First-principles data

Calculations on Ca$_6$HfO$_8$ in #225 with r²SCAN, Reuss's bound at 300 K yield a Reuss bulk modulus at 300 K by r2SCAN of 103.9 GPa.

Calculations on zincblende GeSi in #216 with r²SCAN, Reuss's bound at 300 K yield a Reuss bulk modulus at 300 K by r2SCAN of 82.3 GPa.

In the lab, Ga2O3 (C2/m) shows a bulk modulus of 202 GPa (β). With r²SCAN, Reuss's bound at 300 K, we obtain for beta-Ga$_2$O$_3$ a Reuss bulk modulus at 300 K by r2SCAN of 176.3 GPa.

With r²SCAN, Reuss's bound at 300 K, we obtain for Cu$_3$Si in #194 a Reuss bulk modulus at 300 K by r2SCAN of 151.3 GPa.

Experimentally, Ge3N4 (γ, Fd-3m) has a bulk modulus of 296 GPa. Calculations on Ge3N4 in I-43d with r²SCAN, Reuss's bound at 300 K yield a Reuss bulk modulus at 300 K by r2SCAN of 202.4 GPa.

With r²SCAN, Reuss's bound at 300 K, we obtain for ScSbO$_4$ in #13 a Reuss bulk modulus at 300 K by r2SCAN of 176.6 GPa.

In the lab, PON (cristobalite-type, I-42d) shows a bulk modulus of 83 GPa (298 K, nonhydrostatic compression, Birch-Murnaghan fit spanning a subtle transition at 12-20 GPa, synchrotron X-ray diffraction). With r²SCAN, Reuss's bound at 300 K, we obtain for PON in #217 a Reuss bulk modulus at 300 K by r2SCAN of 14.4 GPa.

Calculations on AlB2-type YB2 in P6/mmm with r²SCAN, Reuss's bound at 300 K yield a Reuss bulk modulus at 300 K by r2SCAN of 161.2 GPa.